Within DFT-PBEsol, FeIr₆Cu (P4/mmm, No. 123) (-2.4% uniaxial strain along [110]) is found to have a V/N of 13.3 Å3/atom.

Rh₂CoAl₂ (I4/mmm, No. 139) was studied in optB86b-vdW, where its total magnetic moment per atom equals 0.46 μB/atom.